Calculated properties

Calculations on Fe2TaW3O12 in P-1 with r2SCAN (remark: the magnetic order is undecided) yield a magnetic moment of 0.39 μB/atom.
With r2SCAN, we obtain for monoclinic double perovskite La2MgHfO6 a B0 of 151 GPa.
Calculations on La2Mg14Ga3 in R-3m with r2SCAN yield a dω/dP of the highest-frequency Γ-point mode of 10.09 cm⁻¹ per GPa, a mode Grüneisen parameter γi for the highest zone-centre optical mode of 1.47, a pressure coefficient of the highest-frequency Raman mode of 9.93 cm⁻¹ per GPa, a lowest Grüneisen coefficient of Brillouin-zone-centre vibrations with frequencies exceeding 50 cm⁻¹ of 0.94 and a hydrostatic bulk modulus of 46 GPa.
With r2SCAN, we obtain for YCo3O6 in Cmcm a density ρ of 5.59 g cm⁻³, a decomposition energy (negative if stable) of 4 meV atom⁻¹ and an atomization energy per atom of 5.50 eV/atom.
With r2SCAN, we obtain for Pd2Ag2Zn in I4/mmm a heat of formation of -0.31 eV/atom.
With r2SCAN, we obtain for Ca2FeNiH6 in Fm-3m a density ρ of 3.91 g cm⁻³, a decomposition energy (negative if stable) of 122 meV atom⁻¹ and an atomization energy per atom of 3.18 eV/atom.
Calculations on Ag2ZnGeTe4 in Pc with r2SCAN's bands fitted to HSE06's (with spin-orbit coupling) yield an E_CBM − E_VBM of the bands used (HSE06+SOC) of 0.96 eV.
Calculations on Mg13Se7S6 in R-3 (temperature: 1200, phases: crystal) with r2SCAN yield a V_cryst (AIMD, 1200 K) of 20.69 Å3/atom.
With r2SCAN+U, we obtain for Rb3CuO2 in P2_1/c a heat of formation of -1.18 eV/atom.
With r2SCAN+rVV10, we obtain for NaH in Fm-3m a B0 of 25 GPa. As measured, it has a bulk modulus of 19 GPa (NaCl).
With PBEsol, we obtain for the (001) surface of Ba2Re2O9 in P4/nmm a specific surface energy of 0.36 J/m².
Calculations on Mg4RhPd in P4/mmm with r2SCAN yield a heat of formation of -0.47 eV/atom.